Hf4O in Pm-3m, no. 221 was studied in MACE-MPA-0 (machine-learned potential) (remark: without LO-TO splitting), where its highest zone-center phonon equals 367 cm-1.
Within MACE-MPA-0 (machine-learned potential), SrFeAlSe4 in P4/nbm (remark: without LO-TO splitting) is found to have a highest zone-center phonon of 351 cm-1.
Within MACE-MPA-0 (machine-learned potential), Ta2CrMo in P4/mmm, no. 123 (remark: without LO-TO splitting) is found to have a highest zone-center phonon of 249 cm-1.
RbMgAuTe2 in I-4m2, no. 119 was studied in GGA-PBEsol (remark: without LO-TO splitting), where its highest zone-center phonon equals 255 cm-1.
Cs2Rb2NiPdSe4 in Pmm2, no. 25 was studied in GGA-PBEsol (remark: without LO-TO splitting), where its highest zone-center phonon equals 260 cm-1.
Within SevenNet-0 (machine-learned potential), Pb3In2O5Se in P4/mmm, no. 123 (remark: without LO-TO splitting) is found to have a highest zone-center phonon of 606 cm-1.
Within rVV10, ZrW4Se10 in P-3m1, no. 164 (remark: without LO-TO splitting) is found to have a highest zone-center phonon of 277 cm-1.
Lu3O8 in P-62m, no. 189 (at the lattice parameters of U3O8) was studied in r²SCAN (remark: without LO-TO splitting), where its highest zone-center phonon equals 493 cm-1.
Within MACE-MPA-0 (machine-learned potential), Co9CuSn2 in P-3m1, no. 164 (remark: without LO-TO splitting) is found to have a highest zone-center phonon of 230 cm-1.
Within PET-OMat-S (machine-learned potential), CrCoFe6 in I4/mmm, no. 139 (remark: without LO-TO splitting) is found to have a highest zone-center phonon of 286 cm-1.
Ba2SrCl6 in P-62m was studied in GGA-PBEsol (remark: without LO-TO splitting), where its highest zone-center phonon equals 228 cm-1.
Within GGA-PBEsol, Ti6GeSb in Pm-3, no. 200 (remark: without LO-TO splitting) is found to have a highest zone-center phonon of 315 cm-1.
ordered In0.5Ga0.5Se in P4/mmm, no. 123 was studied in GGA-PBEsol (remark: without LO-TO splitting), where its highest zone-center phonon equals 166 cm-1.
MnCo7 in Im-3m, no. 229 was studied in PET-OMat-S (machine-learned potential) (remark: without LO-TO splitting), where its highest zone-center phonon equals 295 cm-1.
K3AlP2 in C2/c, no. 15 was studied in GGA-PBEsol (remark: without LO-TO splitting), where its highest zone-center phonon equals 616 cm-1.
PbZn5Se6 in P3m1, no. 156 was studied in SevenNet-0 (machine-learned potential) (remark: without LO-TO splitting), where its highest zone-center phonon equals 204 cm-1.
Ni12AlP3 in P4/mmm, no. 123 was studied in GGA-PBEsol (remark: without LO-TO splitting), where its highest zone-center phonon equals 343 cm-1.
Within GGA-PBEsol, Hf2Al in Cmcm, no. 63 (remark: without LO-TO splitting) is found to have a highest zone-center phonon of 281 cm-1.
Within SevenNet-l3i5 (machine-learned potential), GaIn5As3Sb3 in Pmm2, no. 25 (remark: without LO-TO splitting) is found to have a highest zone-center phonon of 201 cm-1.
Within PET-OMAD-S (machine-learned potential), Ir2PbB2 in I4/mmm, no. 139 (remark: without LO-TO splitting) is found to have a highest zone-center phonon of 671 cm-1.
Within GGA-PBEsol, a 2D form of B2NSb (remark: without LO-TO splitting) is found to have a highest zone-center phonon of 1127 cm-1.
Within SevenNet-l3i5 (machine-learned potential), CrV3 in P4/nmm (remark: without LO-TO splitting) is found to have a highest zone-center phonon of 264 cm-1.
Ni3AuSe in Pm-3m, no. 221 was studied in GGA-PBEsol (remark: without LO-TO splitting), where its highest zone-center phonon equals 458 cm-1.
Nb6FeBi2 in P-62m, no. 189 was studied in HSE (remark: without LO-TO splitting), where its highest zone-center phonon equals 243 cm-1.
Zr6InBi in Pm-3, no. 200 was studied in PET-MAD-S 1.6 (machine-learned potential) (remark: without LO-TO splitting), where its highest zone-center phonon equals 207 cm-1.
Within PET-OMat-S (machine-learned potential), W2MoCo3 in Pmm2, no. 25 (remark: without LO-TO splitting) is found to have a highest zone-center phonon of 234 cm-1.
Within EAM (force field), Ta3W3Ti2 in Immm (remark: without LO-TO splitting) is found to have a highest zone-center phonon of 318 cm-1.
Within GGA-PBEsol, ordered InP0.2As0.6Sb0.2 in Imm2, no. 44 (remark: without LO-TO splitting) is found to have a highest zone-center phonon of 291 cm-1.
Rh5GaP in P4/mmm, no. 123 was studied in HSE (remark: without LO-TO splitting), where its highest zone-center phonon equals 356 cm-1.
Within Stillinger-Weber (force field), Cd5ZnS3Te3 in Cm, no. 8 (remark: without LO-TO splitting) is found to have a highest zone-center phonon of 404 cm-1.
GaB2P3 in Imm2, no. 44 was studied in PET-MAD-S 1.6 (machine-learned potential) (remark: without LO-TO splitting), where its highest zone-center phonon equals 728 cm-1.
Within PET-OMat-S (machine-learned potential), Au2InAsSe4 in I-4, no. 82 (remark: without LO-TO splitting) is found to have a highest zone-center phonon of 180 cm-1.